vdW-DF2 predicts that triclinic C6H6AlIO2 [P-1] (remark: doubtful: it includes the strain energy of another functional's geometry) has an energy of formation of -0.55 eV per atom.
LDA predicts that tetragonal Ca4SbAsBr2 [I-4m2] has an energy of formation of -1.73 eV per atom.
LDA gives tetragonal NiCo6Al [P4/mmm] (remark: doubtful: it includes the strain energy of another functional's geometry) an energy of formation of -0.06 eV per atom.
HSE06 gives tetragonal Ta4VTi5 [P4/mmm] (remark: doubtful: it includes the strain energy of another functional's geometry) an energy of formation of 0.18 eV per atom.
r²SCAN gives hexagonal ZrCo6Ge4Si2 [P-6m2] (ε_biax = +3% in the (0001) plane, all other strains zero) a density of states within about 0.4 eV of the Fermi level of 0.601 states/eV per atom, an energy relative to the unstrained cell of 26.81 meV/atom and a mean in-plane stress, positive in tension of 10.77 GPa.
SevenNet-0+D3(BJ) (machine-learned potential) predicts that monoclinic C2H9N4O4Bi [Cc] has a bulk modulus of 22 GPa.
PBEsol gives tetragonal MgY2 [I4/mmm] an elastic Debye temperature of 270.1 K.
GLLB-SC predicts that trigonal SrTa2O6 [P-31m] (ε_biax = +2.4% in the (10-10) plane, all other strains zero) (remark: doubtful) has a mean electron mass of 2.18 electron masses.